A surface Ir atom (bonded to 9 Ir, and to S of the adsorbate; 1.0 Å below the adsorbate-free surface's top heavy atom) beside intact adsorbed SOCl2 on Ir(111), with a quarter layer of O in fcc hollows (2×2) (coverage 0.98 per nm²) was studied in r2SCAN ΔSCF on r2SCAN+rVV10 geometries (remark: at best metastable, as a reacted form is lower), where its Ir 4f7/2 binding energy (referenced to the Fermi level, calibrated to one measured line) equals 60.63 eV, its XPS chemical shift of Ir 4f7/2 from the substrate component equals -0.18 eV, its initial-state part of BE(Ir 4f7/2) − BE(substrate Ir 4f7/2) equals -0.39 eV and its Ir 4f7/2 XPS shift due to final-state effects, measured from the substrate's own peak equals 0.21 eV.